Task: estimate the RPBE ΔSCF on r²SCAN+rVV10 geometries result for a surface Ru atom (bonded to 9 Ru, and to O of the adsorbate; 1.2 Å below the adsorbate-free surface's top heavy atom) beside intact adsorbed SO2 on Ru(0001), with a quarter layer of O in hcp hollows (2×2) (coverage 0.99 per nm²).
Answer: core-level Ru 3d5/2 binding energy (from the Fermi level, calibrated to one measured line) 279.74 eV and core-level Ru 3d5/2 binding-energy shift (relative to the substrate's own line) -0.25 eV